First-principles data

Within PET-OMat-S (machine-learned potential), cubic IrNbSi (space group F$\bar{4}$3m) is found to have an isotropic shear modulus μ (Hill approximation) of 92.46 GPa, a Hill-averaged Young's modulus of 241.1 GPa, an elastic constant C$_{11}$ of 307.9 GPa, an elastic constant C$_{12}$ of 152.9 GPa, an elastic constant C$_{44}$ of 104.0 GPa and a VRH Poisson's ratio of 0.304.

tetragonal Co$_{6}$CuTa (space group P4/mmm) (uniaxial strain ∥ [001]: +3%, transverse dimensions constant) was studied in PBEsol, where its mean nearest-neighbour distance equals 2.507 Å, its d$_{min}$(Ta–first shell) equals 2.530 Å and its longest Ta–X distance (X = first-shell neighbor) equals 2.606 Å.

Within PBEsol, Cu3Bi (space group I4/mmm) is found to have a V/N of 15.4 Å³ per atom.

Mn6CAs2 (space group P-31m) (at 10 GPa) was studied in PBEsol (remark: doubtful), where its net spin moment equals 0.12 Bohr magnetons per atom.

triclinic Cl$_{7}$InSe (space group P1) (at 3 GPa) was studied in HSE06+D3, where its V/N equals 25.1 Å³ per atom.

Within vdW-DF3-opt2, L10 AuCu (space group P4/mmm) (uniaxial strain ∥ [110]: +1.6%, transverse dimensions constant) (remark: doubtful) is found to have an average Fermi velocity of 9.600 10⁵ m/s.

Within r2SCAN, trigonal Al$_{3}$AsInSb$_{3}$ (space group P3m1) ((11$\bar{2}$0) plane strained biaxially by +2%) is found to have a V/N of 29.9 Å³ per atom.

Within PBEsol, Ba2CaOsO6 (space group I4/m) (remark: not the ground state; doubtful: the cell's symmetry or starting geometry may have kept it from a lower structure) is found to have a mean nearest-neighbour distance of 2.149 Å.

Within r²SCAN+rVV10, monoclinic Ag$_{7}$Pt (space group C2/m) is found to have an enthalpy of formation of -0.01 eV atom⁻¹.

Within PBEsol, Ta4CrW3N4 (space group I4mm) (-1.5% biaxial strain in the (001) plane) is found to have an electronic density of states near the Fermi level (within about 0.4 eV) of 0.283 states/eV per atom and a mean in-plane stress σ$_{∥}$ (positive = tensile) of -11.06 GPa.

ordered CdS0.25Se0.25Te0.5 (space group P-4m2, No. 115) was studied in Stillinger-Weber (force field), where its elastic constant C$_{44}$ equals 30.51 GPa, its VRH Poisson's ratio equals 0.276, its longitudinal wave velocity of the polycrystalline aggregate equals 3.808 km s⁻¹, its polycrystalline shear wave velocity equals 2.118 km s⁻¹ and its θ$_{D}$ from the mean sound velocity equals 226.1 K.

Within PBEsol, rhombohedral AgAu (space group R$\bar{3}$m) (remark: doubtful) is found to have a cell length c of 14.02 Å.

hexagonal B$_{3}$Co$_{2}$ (space group P6$_{3}$/mmc) was studied in HISS (remark: without LO-TO splitting), where its highest-frequency Γ mode without LO–TO splitting equals 760 cm⁻¹.

Within PBEsol, cubic AgRhSnZr (space group F$\bar{4}$3m) is found to have an electronic density of states near the Fermi level (within about 0.2 eV) of 0.288 states/eV per atom, an average Fermi velocity of 2.762 10⁵ m/s, an elastic constant C$_{11}$ of 149.3 GPa, an elastic constant C$_{12}$ of 159.3 GPa and an elastic constant C$_{44}$ of 59.08 GPa.

trigonal GeSb$_{4}$Se$_{7}$ (space group P$\bar{3}$m1) was studied in r²SCAN+rVV10, where its isotropic shear modulus μ (Hill approximation) equals 24.43 GPa, its Hill-averaged Young's modulus equals 60.47 GPa, its elastic constant C$_{11}$ equals 96.74 GPa, its elastic constant C$_{12}$ equals 26.31 GPa and its elastic constant C$_{13}$ equals 21.35 GPa.

orthorhombic As$_{2}$CoRh (space group Pmn2$_{1}$) was studied in HSE06, where its electronic density of states near the Fermi level (within about 0.2 eV) equals 0.323 states/eV per atom and its ΔE (vs. P21/m phase) equals 29.61 meV per atom.

Within PBEsol, tetragonal Cu$_{2}$Ge$_{2}$U (space group P4/nmm) is found to have a net spin moment of 0.45 Bohr magnetons per atom. Experimentally, Cu2Ge2U (I4/mmm) has a saturation moment per atom of 0.176 μB.

monoclinic Fe$_{3}$MnNi$_{8}$ (space group C2/m) was studied in MEAM (force field) (remark: without LO-TO splitting), where its highest-frequency Γ mode without LO–TO splitting equals 297 cm⁻¹.

Within PBEsol, tetragonal CoPd$_{4}$ (space group I4/m) (↑↓↑↓ spin stacking of (001) planes) is found to have an electronic density of states near the Fermi level (within about 0.4 eV) of 1.622 states/eV per atom, a maximum atom-resolved spin moment of 2.069 μB and an energy relative to the ferromagnetically initialized state of 176.2 meV per Co atom.

Within WC, tetragonal AgBaHfNaS$_{4}$ (space group I$\bar{4}$) is found to have a hole eff. mass (directional harmonic avg.) of 0.826 m0.

Within BLYP, rhombohedral CoIrTi$_{2}$ (space group R$\bar{3}$m) is found to have a net spin moment of 0.00 Bohr magnetons per atom.

orthorhombic N$_{2}$NbTa (space group Imm2) ((001) plane strained biaxially by -2%) was studied in PBEsol (remark: without LO-TO splitting), where its highest-frequency Γ mode without LO–TO splitting equals 608 cm⁻¹.

Within r2SCAN, rhombohedral Lu$_{3}$MoO (space group R$\bar{3}$c) is found to have a mass density of 11.02 g/cc, a mean nearest-neighbour distance of 2.439 Å, a lattice parameter a of 6.486 Å, a cell length c of 15.81 Å and a mean bond length between the Mo site and its 3 nearest neighbours of 2.974 Å.

monoclinic BiFe$_{2}$NPSr$_{2}$ (space group Cm) was studied in r2SCAN, where its net spin moment equals 0.03 Bohr magnetons per atom.